First-principles data

- a-Si₃N₄ surface bearing 4.3 NH₂ groups and 4.3 NH groups per nm², reaction Mo(NMe2)4 → MoC8H24N4* (in which the surface's N-Si bond parts; Mo(NMe2)4 = tetrakis(dimethylamido)molybdenum), 1.16 nm² supercell, gas pressure 10 Pa: transition-state theory on rev-vdW-DF2//r²SCAN+rVV10 (remark: this method missed its lab check on sticking probabilities; a structure isn't fully relaxed; its edge-sharing tetrahedra may be unusually reactive; one patch of a glass that a learned potential made; the adsorbed and transition states count from slightly different forms of the surface; the slab has a lower form; with estimated vibrations) log10 of the rate constant of the reaction from the adsorbed state in s⁻¹ (250 °C) -2.4
- Li₂La₂Ge₃ [Cmcm], geometry optimized at the r²SCAN level, axis convention a < c < b: HSE06 product ρλ of resistivity and mean free path (constant mean free path, along a) 61.1 ×10⁻¹⁶ Ω m², product ρλ of resistivity and mean free path (constant mean free path, along b) 166 ×10⁻¹⁶ Ω m², product ρλ of resistivity and mean free path (constant mean free path, along c) 61.8 ×10⁻¹⁶ Ω m², product ρλ of resistivity and mean free path (constant mean free path, from the conductivity's mean over directions) 77.7 ×10⁻¹⁶ Ω m²
- vulcanite CuTe [Pmmn], r2SCAN structure, axes a < b < c: r²SCAN + Boltzmann transport with a constant mean free path (remark: this method missed its lab check; without dispersion, so weakly bound layers or chains may lie too far apart; the lattice has imaginary phonons at 295 K in one or more functionals; so anisotropic that a polycrystal's value can lie far from the mean; numerically unsure, as it hardly conducts in one direction) apparent carrier density from the size of the mean Hall coefficient at 295 K 5.99 ×10²² cm⁻³
- InGaZnO₄ [P2/m], (W_{In}–V_{In}) defect complex, Ga and Zn ordered in rows, charge 0, on the In site with 6 O at 2.15 to 2.21 Å and the In site with 6 O at 2.17 to 2.23 Å, atom: W with 6 O at 1.83 to 2.17 Å, part of the defect: r2SCAN Bader charge of W (ground state) 3.03 e
- Al in place of Zr paired with a vacancy of O at the 180° domain wall on (100) in polar orthorhombic (Pca21) ZrO2, with the tetragonal pattern reversed and the polar layers in register, charge +1, defect at (0, 0, 0) and (0.25, -0.25, 0.25) of the non-polar parent's cell, 3-fold O site, one defect per 51 Å² of wall, wall moving with oxygen crossing the cation plane: LDA on r²SCAN+rVV10 geometries (remark: not checked against measurements) barrier for the same area of wall without the defect 0.103 eV
- electron-impact dissociative attachment of Ta(O)H₂ gas forming Ta(O)H and H⁻: r²SCAN-D4//ωB97X-D3(BJ) (remark: not checked against measurements; a ground state's spin is unsure) thermochemical threshold energy at 0 K 2.54 eV
- free-standing 2H-MoS₂ monolayer with an H interstitial inside the layer: rev-vdW-DF2 (remark: the same atoms are lower as another defect; not checked against measurements) formation energy when neutral (from H2 gas) 1.76 eV
- amorphous HfO2 with 6.7 OH per nm², tetrakis(dimethylamido)hafnium adsorbed on a full inhibitor layer of ethanethiol (bound by EtSH + OH* → C2H5S* + H2O; 3.3 per nm²), 1.19 nm² cell: optB88-vdW//r²SCAN+rVV10 (remark: not checked against measurements; one patch of a glass that a learned potential made) molecular adsorption energy (negative if bound) -1.01 eV